Crystal; Symmetry; Case; Theory; Result
(100) Li3UO4 surface; I4/mmm; thickness t = 4.4 Å; HSE06 hybrid DFT; net magnetic moment 0.1 μB/atom
Ta2NbC3; P-3m1; (10-10) surface, 5.4 Å film; optB88-vdW; density of states within about 0.2 eV of the Fermi level 0.407 states/eV per atom